Simulation summary

Fr2AgScCl6 in Fm-3m by r²SCAN+rVV10 shifted to the HSE06 gap => onset of direct absorption at 10 per μm 5.04 eV, direct absorption at 589 nm 0.00 per μm, efficiency of an ideal solar cell 0.5 μm thick by direct absorption 0.0 %
Fr2LiLaBr6 in Fm-3m by r²SCAN+rVV10 shifted to the HSE06 gap => onset of direct absorption at 10 per μm 5.54 eV, direct absorption at 589 nm 0.00 per μm, efficiency of an ideal solar cell 0.5 μm thick by direct absorption 0.0 %
Fr2TlGdF6 in Fm-3m by r²SCAN shifted to the HSE06 gap => onset of direct absorption at 10 per μm 6.36 eV, direct absorption at 589 nm 0.00 per μm, efficiency of an ideal solar cell 0.5 μm thick by direct absorption 0.0 %
K4BaNp3O12 in Im-3m by r²SCAN shifted to the HSE06 gap => onset of direct absorption at 10 per μm 4.36 eV, direct absorption at 589 nm 0.00 per μm, efficiency of an ideal solar cell 0.5 μm thick by direct absorption 0.0 %